Simulation summary

Task: estimate the DFT-PBEsol result for Ca substituting for Y in YPd7 in Fm-3m (1 in 4).
Answer: mean density of states in a window of roughly ±0.4 eV centred on EF 1.098 states/eV per atom

Q: What does r2SCAN+SOC give for Sc4Ag2InAl in R-3m?
A: The mean density of states in a window of roughly ±0.4 eV centred on EF is 0.723 states/eV per atom.

Task: estimate the TASK result for Al4Zr2C5 in C2/m.
Answer: mean density of states in a window of roughly ±0.4 eV centred on EF 0.142 states/eV per atom

Task: estimate the MS0 result for the point defect Br_F in CaAgF4 in I4/mcm (substitution level 1/16) (remark: doubtful: the average over energy may be far from the value at the Fermi level itself, and can even change the other way).
Answer: mean density of states in a window of roughly ±0.4 eV centred on EF 0.417 states/eV per atom

Q: What does r2SCAN+SOC give for MgScCu4 in F-43m?
A: The mean density of states in a window of roughly ±0.4 eV centred on EF is 0.480 states/eV per atom.

Task: estimate the DFT-PBEsol result for a neutral Ba vacancy in Ba2AuTe2F2 in P-4m2 (28-atom cell).
Answer: mean density of states in a window of roughly ±0.4 eV centred on EF 0.487 states/eV per atom

Task: estimate the DFT-r2SCAN result for the neutral point defect Bi_Ti (14-fold site) in Ti3Bi in C2 (supercell of 32 atoms).
Answer: mean density of states in a window of roughly ±0.4 eV centred on EF 0.938 states/eV per atom

Task: estimate the optPBE-vdW result for the neutral point defect Ti_Cr in TiTaCr4 in F-43m (supercell of 24 atoms).
Answer: mean density of states in a window of roughly ±0.4 eV centred on EF 0.697 states/eV per atom

Task: estimate the OFR2 result for Sr2CaPd4Sb3 in P-4m2.
Answer: mean density of states in a window of roughly ±0.4 eV centred on EF 0.453 states/eV per atom

Q: What does DFT-PBEsol give for BaPdAgSb2 in Cmme?
A: The mean density of states in a window of roughly ±0.4 eV centred on EF is 0.363 states/eV per atom.

Q: What does rev-vdW-DF2 give for HfMoN in P4/nmm?
A: The mean density of states in a window of roughly ±0.4 eV centred on EF is 0.416 states/eV per atom.

Task: estimate the DFT-r2SCAN result for the point defect Cd_Al in Al in I4/mmm (substitution level 1/36).
Answer: mean density of states in a window of roughly ±0.4 eV centred on EF 0.380 states/eV per atom

Q: What does r2SCAN+rVV10 give for the point defect Cd_Al in YPd2Al3 in P6/mmm (substitution level 1/18)?
A: The mean density of states in a window of roughly ±0.4 eV centred on EF is 0.405 states/eV per atom.

Task: estimate the BEEF-vdW result for Mn3RuIn4Sn4 in P4.
Answer: mean density of states in a window of roughly ±0.4 eV centred on EF 0.569 states/eV per atom, spin polarisation near the Fermi level -19.86 % and maximum spin magnetic moment on a single atom 2.920 μB

Q: What does HSE03 give for the neutral point defect N_i in Ca4MgSn3 in C2/c (supercell of 32 atoms)?
A: The mean density of states in a window of roughly ±0.4 eV centred on EF is 0.509 states/eV per atom.

Task: estimate the DFT-HSE06 result for the neutral point defect V_C (site 1 of 2) in Ge6C in R3m (supercell of 42 atoms).
Answer: mean density of states in a window of roughly ±0.4 eV centred on EF 0.113 states/eV per atom

Task: estimate the SG4 result for Ga4AsPSb2 in P-1.
Answer: mean density of states in a window of roughly ±0.4 eV centred on EF 0.427 states/eV per atom

Q: What does DFT-PBEsol give for the neutral point defect H_i in La2Rh3Zn in R-3m (supercell of 24 atoms)?
A: The mean density of states in a window of roughly ±0.4 eV centred on EF is 0.469 states/eV per atom.

Q: What does DFT-HSE06 give for the point defect In_Pd (next to 2 Ga, 8 Pd and 2 Zr) in ZrPd6Ga in P4/mmm (substitution level 1/24)?
A: The mean density of states in a window of roughly ±0.4 eV centred on EF is 0.148 states/eV per atom.

Task: estimate the DFT-r2SCAN result for Na substituting for Ir in IrO2 in P42/mnm (1 in 8).
Answer: mean density of states in a window of roughly ±0.4 eV centred on EF 0.506 states/eV per atom

Q: What does DFT-HSE06 give for the point defect O_N in CaCo2B2N in I4/mmm (substitution level 1/5) (remark: doubtful: the cell isn't fully relaxed)?
A: The mean density of states in a window of roughly ±0.4 eV centred on EF is 0.243 states/eV per atom, the spin polarisation near the Fermi level is -25.90 %, the total spin magnetic moment of the cell is 16.63 μB and the maximum spin magnetic moment on a single atom is 2.004 μB.

Q: What does rev-vdW-DF2 give for the neutral point defect Se_Te (site 1 of 2) in Hf4SSe5Te2 in P3m1 (supercell of 36 atoms)?
A: The mean density of states in a window of roughly ±0.4 eV centred on EF is 0.204 states/eV per atom.

Q: What does mTASK give for the point defect Pb_Pd (13-fold site) in Pd6Sn2Te in P-62m (substitution level 1/18)?
A: The mean density of states in a window of roughly ±0.4 eV centred on EF is 0.380 states/eV per atom.

Q: What does DFT-PBEsol give for the point defect Y_Sc (next to 3 As, 2 S and 1 Sb) in Sc6SbAs3S2 in P-1 (substitution level 1/18)?
A: The mean density of states in a window of roughly ±0.4 eV centred on EF is 0.324 states/eV per atom.